Simulation summary

We ran r²SCAN+rVV10 on trigonal Li2Pt(OH)6 (space group #147) and found that its D_calc is 4.74 g cm⁻³, its signed distance to the hull of all other phases (positive above) is -4 meV atom⁻¹ and its cohesive energy E_c is 3.97 eV atom⁻¹.
When cubic CoBe3 (space group #225) (double counting: fixed, kelvin: 600) is calculated with PBEsol+DMFT at 600 K with a fixed double counting, the magnetic-ion share of the DMFT DOS at the gap edge where that share is smaller (0 if gapless or if a wide band sets the gap) is 0.0 %.
We ran HISS on orthorhombic YHfF7 (space group #40) and found that its band gap calculated with HISS is 10.35 eV and its theoretical HISS minimum direct gap minus fundamental gap is 0.00 eV.
When tetragonal Na4IrO4 (space group #87) is calculated with r²SCAN, the largest atom-resolved magnetic moment is 1.17 μB, the μ_0M is 0.00 T and the energy of the lowest non-ferromagnetic order relative to the ferromagnetic state is -9 meV per magnetic atom.